## Ti2NbSi2 (space group P4/mbm), Zr substituting for Ti, 1 in 12
r2SCAN-L results
N(E) within ~0.4 eV of EF: 0.521 states/eV per atom